crystal, space group, system, method, remark, result
the gas-phase protolysis InH(CH3)2 + H2 → InH2(CH3) + CH4, -, -, ωB97M-V//ωB97X-D3(BJ), this method missed its lab check on activation energies, enthalpy of the singlet transition state relative to the separated reactants at 298 K 143.4 kJ mol⁻¹
Pt2Si, I4/mmm, "free-standing 0.81 nm thick (112) film, 4 atomic layers, 300 K, current along [11-1]", RPBE on rescaled r2SCAN geometries, not checked against measurements, ballistic conductance per unit width G/W 8.55 G₀/nm; Sharvin conductance per unit cross section G_Sh/A 0.804 ×10¹⁵ S/m²; ballistic conductance per unit area normalised by its bulk value 1.02; σ/σ_bulk in the constant relaxation time approximation with τ = τ_bulk 0.846
interstitial H close to the a-SiO2/(010)-oriented β-Ga2O3 interface, -, "2.1 Å into the β-Ga2O3 from interface 2, bonded to 1 O at charge +1, bonded to 1 O at charge -1", TASK, "one site in one model; the H stays a proton, with its electrons on the stack's own atoms; the same calculation in HSE06 missed its lab check", (+1/-1) charge transition level above the VBM of β-Ga2O3 3.84 eV
gas-phase reaction Ru(dmpd)2 + Si(OH)(NH2)3 → Ru(OSi(NH2)3)(dmpd) + Hdmpd, -, "second reactant: a molecular model of a silanol on nitride; surface modeled: silicon nitride; Hdmpd: 2,4-dimethyl-1,3-pentadiene, dmpd: 2,4-dimethylpentadienyl", ωB97X-D3(BJ), "the new group bends back onto the metal, which a surface may not allow", new Ru–O bond length in the first product 2.01 Å; Mayer bond order (MBO) of the newly formed Ru–O bond in the first product 0.58; Hirshfeld partial charge on the Ru atom of the first product 0.39 e
α-cristobalite SiO2(101) with 4.9 single silanols per nm², -, "reaction O-SiH2(NEt2)* + O3 → O-SiH2(NEtCHMe-OOOH)* (oxidant's insertion; following O-H* + SiH2(NEt2)2 → O-SiH2(NEt2)* + HNEt2; the grafted Si is bonded to one O of the surface), 1.63 nm² cell", rev-vdW-DF2//r2SCAN+rVV10, not checked against measurements; other bonds change too, "overall reaction energy, from the separated reactants to the product -1.90 eV"
W(NtBu)2(NMe2)2 adsorbed on bare AlN(10-10), -, "non-dissociative adsorption, θ = 0.59 nm⁻²", HSE06-D3//r2SCAN+rVV10, "not checked against measurements; at best metastable, as a reacted form is lower in r2SCAN+rVV10", adsorption energy (negative if bound) -5.25 eV
2H-WSe2, -, "complex of Mo on the W site and H in an interstitial position, 2H polytype, at the measured lattice, charge +1, Cs symmetry, local vibrational mode: the 3rd highest of 3 found about its light atoms", r2SCAN, -, proportion of the vibrational mode's kinetic energy localised on the hydrogen of the defect 0.99; angle between the c axis and the displacement of the defect H atom 0 deg
a-In–Ga–Zn–O with cation ratio In:Ga:Zn = 3:2:1, -, "In atom (bonded to 5 O; to 4 O without the defect; 3.13 Å from the defect) at an O vacancy with one H 2.8 Å away (charge -1; as H on metal; the missing O was bonded to 4 In; the metals nearest to the vacant site are In at 1.7 Å, In at 2.0 Å, In at 2.2 Å, In at 2.4 Å and Ga at 3.4 Å)", HSE06 on r2SCAN geometries, "such values missed their lab check, which had only other elements; a learned potential made the glass; it may ionize in a larger cell; metals trap two of the electrons, and in HSE06 such forms are almost never as stable as charge +1", nuclear quadrupole interaction constant C_Q(¹¹⁵In) -375 MHz